Computed values

- antifluorite magnesium germanide [Fm-3m], Be substitutional on Mg (Be_Mg), 1 in 32: PBEsol+D3(BJ) substitution energy E_sub 1.54 eV
- Se4Ti5 [I4/m], W substitutional on Ti (W_Ti) (7-fold site), 1 in 15: r2SCAN+SOC (remark: doubtful: it includes the strain energy of another functional's geometry) substitution energy E_sub 2.10 eV
- Au2KRb3Sb2 [Pm], Sr substitutional on Rb (Sr_Rb) (site 1 of 3), 1 in 12: HSE (remark: doubtful) substitution energy E_sub 0.45 eV
- Al3Cu8Ni [C2], Li substitutional on Cu (Li_Cu) (site 5 of 5), 1 in 32: BEEF-vdW (remark: doubtful: it includes the strain energy of another functional's geometry) substitution energy E_sub -0.08 eV
- Ca3Ge2In4 [P31m], Pb substitutional on In (Pb_In) (12-fold site), 1 in 12: HSE (remark: doubtful: it includes the strain energy of another functional's geometry) substitution energy E_sub 0.38 eV
- stannite Cu2CdGeSe4 [I-42m], Hg substituting for Cd, 1 in 5: vdW-DF2 (remark: doubtful: it includes the strain energy of another functional's geometry) substitution energy E_sub 1.21 eV
- Cr2MnV [I4/mmm], Cd substitutional on Mn (Cd_Mn), 1 in 8: r2SCAN+rVV10 substitution energy E_sub 2.84 eV
- Cu2CdSnS2Se2 [Fmm2], I substituting for Se, 1 in 8: HSE substitution energy E_sub 1.28 eV